Simulation summary

- PtSSe (Se/Pt/S, bottom to top) atop monolayer SnS2, AbC AcB stacking, stacking written from the bottom layer up, anion sites capitalized, lattice mismatch fully accommodated by strain: optB86b-vdW (remark: not checked against measurements) electrostatic potential offset between vacuum plateaus (top minus bottom) -628.6 mV, rigid-layer shear (C) mode frequency 17.8 1/cm, wavenumber of the rigid-layer breathing mode 30.2 1/cm
- ZnSnO3 in non-crystalline form, reaction Zn-O + NH3 → Zn-NH2 + H-O of one molecule with one Zn-O bond, at one 2.1 Å bond picked as typical, with the attacked Zn bonded to 6 O, and the leaving O to 3 Zn and 1 Sn at angles of 89°, 107° and 148° to the bond, with the molecule beside it, before it reacts: r2SCAN+rVV10 (remark: a learned potential made the glass; other bonds change too) distance of the departing oxygen atom from the attacked zinc atom 2.55 Å, internuclear distance r between the attacked zinc and the nitrogen of the attacking molecule 2.98 Å, distance between the attacking molecule's nitrogen and the transferring hydrogen 1.01 Å, O(leaving)–H(transferred) distance 1.92 Å
- h-BN (P63/mmc), B on N's site, at the measured lattice, charge -1, spin 1/2, about C3v symmetry, nucleus: N with 3 B at 1.44 to 1.45 Å, 3.27 Å from the atom with the most spin, mean of 3 alike: r2SCAN on HSE06 geometries (remark: in a test radical the isotropic part was over 25% off the all-electron value) a_iso(¹⁴N) 4.57 MHz, nitrogen-14 anisotropic hyperfine parameter (A∥ − a)/2 1.01 MHz
- a single Co adatom on Ru(0001) under 1.5% of biaxial compression: r2SCAN+rVV10 shortest distance to an Ru atom at the transition state of the lowest-barrier hop 2.38 Å, height above the topmost atom of the clean surface at the saddle point of the lowest-barrier hop 1.94 Å, Bader charge at the saddle point of the lowest-barrier hop 0.25 e, abs(μ_spin) on the adatom (Hirshfeld, easiest-hop saddle) 2.20 Bohr magnetons
- Be-doped GaAlAs2 (P-4m2, 3.12% of Ga sites substituted, 3.4×10²⁰ cm⁻³), periodically doped ordered alloy, neutral impurities, r2SCAN cell parameters from before doping, excluding SOC: DFT-r2SCAN (remark: not checked against measurements) valence band maximum relative to the Fermi level in the undoped crystal with the same hole density and a uniform neutralising background 0.121 eV
- 1:1 complex formation in water (B(C2H4NO2)(OH)2 + C2H5NO2 ⇄ B(C2H4NO2)(C2H5NO2)(OH)2), ligand, in any protonation state: glycinate: r2SCAN-D4/SMD//B3LYP-D4 with no outer waters (remark: not checked against measurements, and ωB97M-V/SMD's mean absolute error on binding constants is 9.3 log units) log_10 K (25 °C) -4.4
- Ga dangling bond (backed by three N) after F addition, near the Al2SiO5/GaN(0001) interface, interface 1 (Al2SiO5 on Ga-polar GaN(0001)), 0.8 Å into the GaN: DFT-HSE06 (remark: one site in one model; the site was built around H, so may be tight; a lower structure may be missing; the passivant also bonds to other atoms; not checked against measurements) F dissociation energy to an interstitial site 5.1 Å into GaN, E_F at E_V of GaN (positive if bound) 3.65 eV
- adsorbed CH3CH2CH2 → adsorbed CH3CHCH2 + adsorbed H on η2-CuAl(001) with Al/Cu termination, lattice axes labelled so that b < c < a: harmonic transition-state theory on rev-vdW-DF2 (remark: this method missed its lab check on barriers) log10 of the forward rate coefficient in s⁻¹ at 200 °C 2.1, log10 of the forward rate coefficient in s⁻¹ at 300 °C 4.0, log10 of the forward rate coefficient in s⁻¹ at 400 °C 5.4, log10 of the reverse rate coefficient in s⁻¹ per surface site at 300 °C, for unit coverages of the reacting species 5.1
- a-In-Zn-O (cation ratio In:Zn = 5:1), O atom (bonded to 3 In and 1 Zn; to 1 In and 3 Zn without the defect; 1.55 Å from the defect) at interstitial H (charge -1; as a hydroxyl; nearest metals Zn at 2.4 Å, Zn at 2.4 Å, Zn at 2.5 Å, In at 2.5 Å and In at 3.1 Å): LAK on r2SCAN geometries (remark: such values missed their lab check; a learned potential made the glass; metals trap two of the electrons, and in HSE06 such forms are almost never as stable as charge +1; includes a lasting rearrangement of the glass) NQCC C_Q for ¹⁷O 1.68 MHz
- Ge(100)-(2×1):H with one H per dimer atom, etch step (*Ge)2(*GeH)Ge(CH3) + H2O(g) → (*Ge)2Ge(CH3)(OH) + *GeH2 (H2O breaking the Ge-Ge dimer bond), simulation cell of 1.28 nm²: transition-state theory on HSE06-D3(BJ)//r2SCAN+rVV10 (remark: r2SCAN+rVV10 missed its lab check on barriers) log₁₀[r(1 Torr, 25 °C)/s⁻¹] for reaction from the gas phase (r per free site) -18.9, log₁₀[r(1 Torr, 250 °C)/s⁻¹] for reaction from the gas phase (r per free site) -9.7, log₁₀[r(1 Torr, 600 °C)/s⁻¹] for reaction from the gas phase (r per free site) -4.7, log10 of the rate constant in s⁻¹ for reaction from the adsorbed state at 25 °C -12.6, log10 of the rate constant in s⁻¹ for reaction from the adsorbed state at 250 °C -2.5
- the aqueous equilibrium [Ti(OH)4(H2O)2] + NH3 ⇌ [Ti(NH3)(OH)4(H2O)] + H2O: LC-ωPBE-D3(BJ)/SMD//B3LYP-D4 with no outer waters (remark: not checked against measurements, and ωB97M-V/SMD's mean absolute error on binding constants is 9.3 log units) log_10 K (25 °C) 3.8
- the reaction SiH2I2* → SiHI2* + H* on Si-terminated Mo3Si(110) precovered with 5.9 I per nm², 1.35 nm² cell: r2SCAN+rVV10//rev-vdW-DF2 (remark: the same calculation in rev-vdW-DF2 missed its lab check on clean surfaces' barriers; the layer rearranges into a higher form than its reference, and a lower one may exist; it binds differently on the clean surface) E_TS(covered) − E_TS(clean), both relative to the gas phase 2.53 eV
- zircon-type ZrSiO4, phosphorus atom occupying a silicon lattice site, charge -2, spin 1/2, about C1 symmetry, nucleus: O with 1 P at 1.66 Å and 2 Zr at 2.10 to 2.22 Å, 1.66 Å from the atom with the most spin: DFT-HSE06 (remark: this charge is never the stable one) ¹⁷O Fermi contact term -55.9 MHz, axial component of the ¹⁷O hyperfine tensor, (A∥ − A_iso)/2 -15.1 MHz, ¹⁷O nuclear quadrupole coupling e²Qq/h -3.14 MHz, asymmetry parameter η 0.49, site spin magnetisation (Voronoi-cell integration) 0.101 electrons, integrated s spin density inside the atomic PAW sphere 0.006 electrons
- Pd_2/F-TiN(111) (full F layer on the next N sites), lowest-lying isomer found, unreacted with the support: r2SCAN+rVV10 (remark: this method missed its lab check; rests on an intact structure that is metastable against reacting with the surface; this method wrongly makes the bulk metal magnetic; an idealized termination) E/atom above the bulk metal 3.41 eV
- bare Co(0001), C atom (bonded to H, 2 C and Ru; C-C 1.42 Å, C-Ru 2.20 Å; one of 6 alike) of intact adsorbed (benzene)(1,3-cyclohexadiene)ruthenium, coverage 1.19 per nm²: RPBE ΔSCF on r2SCAN+rVV10 geometries (remark: its lab check passed, but had no case like this; partly dissociated, with a bond stretched by over 18%; a charge-transfer final state, so the main line may lie higher) C 1s BE (vs. E_F, one-point calibration to experiment) 285.01 eV
- HfZrO4 (Pc), Mg on Hf's site next to Sr on Hf's site, polar orthorhombic phase, Hf and Zr in alternate (001) planes, charge 0: DFT-r2SCAN (remark: such values missed their lab check) O 1s XPS binding energy shift from the pristine host (initial-state approximation, one atom 2.9 Å away from the defect center) 2.51 eV, O 1s XPS binding energy shift from the pristine host (initial-state approximation, one atom 3.2 Å away from the defect center) -0.43 eV, O 1s XPS binding energy shift from the pristine host (initial-state approximation, one atom 3.3 Å away from the defect center) -0.38 eV, O 1s XPS binding energy shift from the pristine host (initial-state approximation, one atom 3.7 Å away from the defect center) -0.35 eV, initial-state ΔBE(O 1s) w.r.t. perfect crystal (one atom at r = 3.8 Å from defect center, 3rd highest value of 3 site types at this r) -0.27 eV, initial-state ΔE_B(O 1s) w.r.t. perfect crystal (one atom at r = 3.8 Å from defect center, 2nd highest value of 3 site types at this r) 0.26 eV
- amorphous SiOₓ with x = 1.5 (modelled as Si44O66), reaction Si-O + HCl → Si-Cl + H-O of one molecule with one Si-O bond, at one 1.66 Å bond picked for a low transition state, with the attacked Si bonded to 2 O and 2 Si, and the leaving O to 2 Si at an angle of 145° to the bond, at the transition state: r2SCAN+rVV10 (remark: the glass is a bond-switching model) distance of the departing oxygen atom from the attacked silicon atom 2.13 Å, internuclear distance r between the attacked silicon and the chlorine of the attacking molecule 2.29 Å, distance between the attacking molecule's chlorine and the transferring hydrogen 2.15 Å, O(leaving)–H(transferred) distance 0.98 Å
- Ga vacancy (V_Ga) near the heterojunction of pseudomorphic Al0.5Ga0.5N with GaN(0001), depth 1.0 Å in GaN, interface 1, Ga-polar (0001) surface of GaN facing Al0.5Ga0.5N, 4 N first neighbours, Fermi level at GaN VBM, relative to α-Ga: DFT-r2SCAN (remark: one site in one model; the defect moves or rebonds away from this site; not checked against measurements) formation energy (q = +2) 7.56 eV
- argutite (GeO2), osmium atom occupying a germanium lattice site, charge 0, spin 1, about D2h symmetry, nucleus: Os with 6 O at 1.95 to 1.97 Å, part of the defect and with the most spin: DD-PBE0 on HSE06 geometries (remark: transition-metal guests' couplings missed their lab check; the orbital term is left out, and may be large; the isotropic part lacks core polarization) dipolar hyperfine coupling constant T of ¹⁸⁹Os (A_∥ = A_iso + 2T) 44.1 MHz
- fluorinated rutile SnO2(110), with 9.3 F per nm², reaction Sn* + 4 F* + 2 NH3(g) → Sn vacancy + SnF4(NH3)2(g) at a top Sn atom (originally bonded to 5 O and 1 F), 1.29 nm² cell: HSE06-D3(BJ)//r2SCAN+rVV10 (remark: not checked against measurements; sensitive to the slab's thickness) ΔE_overall per atom removed 3.39 eV
- a single Sn adatom on W(211): DFT-PBEsol (remark: the same calculation in r2SCAN+rVV10 missed its lab check on metal adatoms) E_b of the adatom relative to the free atom (negative = bound) -5.450 eV
- sphalerite-structure BeO:Zn (41.7 at.% of cations), stress-free, Be28Zn20O48 SQS supercell, one configuration: DFT (LDA) (remark: not checked against measurements) energy referenced to the wurtzite polymorph -17.4 meV per formula unit
- reaction Si2H6* → 2 SiH3* on Si-terminated CoSi2(111) precovered with 0.7 iPr-dad per nm², 1.49 nm² cell, iPr-dad: 1,4-diisopropyl-1,4-diazabutadiene: harmonic transition-state theory on RPBE//rev-vdW-DF2 log10 of the reverse rate coefficient in s⁻¹ per surface site at 300 °C, for unit coverages of the reacting species -7.1, base-10 logarithm of the reaction probability per incident gas molecule at 300 °C, if not blocked by the layer -14.4
- Al3 Zr1 (I4/mmm, no. 139), D0₂₃ structure, (001)[010] shear, all other stresses relaxed: DFT-r2SCAN bond distance r_Zr–Al (bond with the largest elongation, shear strain 0%) 3.017 Å, bond distance r_Zr–Al (bond with the largest elongation, shear strain 1.4%) 3.041 Å, bond distance r_Zr–Al (bond with the largest elongation, shear strain 3.5%) 3.080 Å, bond distance r_Zr–Al (bond with the largest elongation, shear strain 7%) 3.150 Å, bond distance r_Zr–Al (bond with the largest elongation, shear strain 10.5%) 3.229 Å, bond distance r_Zr–Al (bond with the largest elongation, shear strain 14%) 3.323 Å